Simulation summary

Q: What does r²SCAN+rVV10 give for the etch step (*Si)2(*SiH)Si(NH2) + H2O(g) → (*Si)2(*SiH)Si(OH) + NH3(g) (H2O replacing NH2) on Si(100)-(2×1) saturated with coadsorbed NH2 and H (one of each per dimer, NH2 in a same-side arrangement along the row) (1.18 nm² cell) (remark: not checked against measurements)?
A: The adsorption energy E_ads before reaction (negative = exothermic) is -0.55 eV, the net energy change from isolated reactants to isolated products is -0.44 eV, the adsorbed product complex energy with respect to the isolated reactants is -0.64 eV and the energy required to desorb the volatile reaction product is 0.20 eV.

Q: What does r²SCAN+rVV10 give for the reaction O-H* + AlEt3 → O-AlEt2* + C2H6 (first ligand exchange) on hydroxylated α-cristobalite SiO2(101) with 4.9 single silanols per nm² (1.63 nm² cell) (remark: not checked against measurements)?
A: The E_ads before reaction (negative = bound) is -1.34 eV, the E(separated products) − E(separated reactants) is -2.13 eV, the reaction energy at the most stable site found, from separated reactants to separated products is -2.88 eV, the product-complex energy relative to the separated reactants (products adsorbed, not yet desorbed) is -2.51 eV and the energy needed to release the adsorbed product into the gas phase is 0.38 eV.

Q: What does r²SCAN+rVV10 give for the reaction SiH2Cl2(g) → SiHCl2* + H* (dissociative adsorption) at the two atoms of one dimer (bare Ge and bare Ge) on clean Si(001)-2x1, Ge top layer (2.36 nm² cell) (remark: not checked against measurements)?
A: The E_ads before reaction (negative = bound) is -0.47 eV and the reaction energy from separated reactants to product is -1.80 eV.